First-principles data

DFT (r2SCAN) predicts that an unsupported (010) film with a thickness of 0.67 nm, made of NiSi (space group #62) (slab of 4 atomic layers, ordered Cl adlayer (3.5 atoms/nm²) on the top surface) has an adsorbate height h_Cl measured from the film's topmost atom of 1.96 Å and a smallest Cl adatom–Si nearest-neighbour separation of 2.10 Å.